## tetragonal SnSiAs2 [I-42d]
HSE06 hybrid DFT results
theoretical band gap: 0.00 eV

## monoclinic AuInGeSe2S2 [C2], +1.6% uniaxial strain along [100], other dimensions held
PBEsol0 results
theoretical band gap: 2.28 eV